DFT results

* KNa2ZnH5 (space group Immm, #71): PET-OMat-S (machine-learned potential) (remark: without LO-TO splitting) highest zone-center phonon frequency 1127 cm-1
* NaAgGa2Te4 (space group I-4, #82): r2SCAN meta-GGA (remark: without LO-TO splitting) highest zone-center phonon frequency 206 cm-1
* BaSrSe2O8 (space group R-3, #148): r2SCAN meta-GGA (remark: without LO-TO splitting) highest zone-center phonon frequency 894 cm-1
* Al5As3Sb2 (space group Imm2): DFT (PBEsol) (remark: without LO-TO splitting) highest zone-center phonon frequency 351 cm-1
* Mg2Y2HgAu3 (space group I4mm, #107): HSE06 hybrid DFT (remark: without LO-TO splitting) highest zone-center phonon frequency 217 cm-1
* SrMgTi2N4 (space group P4mm, #99): DFT (PBEsol) (remark: without LO-TO splitting) highest zone-center phonon frequency 839 cm-1
* BaSrZr2O6 (space group Imm2, #44), in the unit cell of BaSrPb2O6: DFT (PBEsol) (remark: without LO-TO splitting) highest zone-center phonon frequency 714 cm-1
* VPt5 (space group P4/mmm, #123): r2SCAN meta-GGA (remark: without LO-TO splitting) highest zone-center phonon frequency 292 cm-1
* Ni5SbTe2 (space group I4/mmm, #139), pressure: 2 GPa: rVV10 (remark: without LO-TO splitting) highest zone-center phonon frequency 249 cm-1
* Ga3AlP2Bi2 (space group R3m, #160): PET-OMat-S (machine-learned potential) (remark: without LO-TO splitting) highest zone-center phonon frequency 403 cm-1
* Ge3Si11 (space group R3m, #160), +0.8% uniaxial deformation along [1-100]: PET-OMat-S (machine-learned potential) (remark: without LO-TO splitting) highest zone-center phonon frequency 489 cm-1
* ScRhAu2 (space group P4/mmm, #123): DFT-LDA (remark: without LO-TO splitting) highest zone-center phonon frequency 237 cm-1
* Cs3RbS2 (space group P-4m2), at 0.5 GPa: HSE06 hybrid DFT (remark: without LO-TO splitting) highest zone-center phonon frequency 180 cm-1
* ZnTl2 (space group I4/mcm), on the lattice of ZnIn2: vdW-DF-cx (remark: without LO-TO splitting) highest zone-center phonon frequency 158 cm-1
* LaZrAu2Ge2 (space group P-3m1): SevenNet-0 (machine-learned potential) (remark: without LO-TO splitting) highest zone-center phonon frequency 179 cm-1
* Ti2CoAl3 (space group P4/mmm): r2SCAN meta-GGA (remark: without LO-TO splitting) highest zone-center phonon frequency 373 cm-1
* SnBrI3 (space group P21, #4): rVV10 (remark: without LO-TO splitting) highest zone-center phonon frequency 233 cm-1
* Mn2CoIn (space group F-43m), -0.5% biaxial strain in the (111) plane: DFT (PBEsol) (remark: not the ground state; without LO-TO splitting) highest zone-center phonon frequency 260 cm-1
* Hf2MnRu (space group Fm-3m, #225), in the unit cell of Ta2MnRu: DFT (PBEsol) (remark: without LO-TO splitting) highest zone-center phonon frequency 238 cm-1
* Ti2As (space group I4/mmm): PET-OMat-S (machine-learned potential) (remark: without LO-TO splitting) highest zone-center phonon frequency 363 cm-1
* AgTaWMo (space group Pmmm, #47): HSE06 hybrid DFT (remark: without LO-TO splitting) highest zone-center phonon frequency 252 cm-1
* MgHg3ZnTe5 (space group R3m, #160), pressure: 4.5 GPa: PET-OMat-S (machine-learned potential) (remark: without LO-TO splitting) highest zone-center phonon frequency 289 cm-1
* TiFe2Co2Au (space group Imm2, #44), +1% (001) biaxial strain: r2SCAN meta-GGA (remark: doubtful; without LO-TO splitting) highest zone-center phonon frequency 325 cm-1
* Ta4W5 (space group P-3m1, #164): DFT (PBEsol) (remark: without LO-TO splitting) highest zone-center phonon frequency 200 cm-1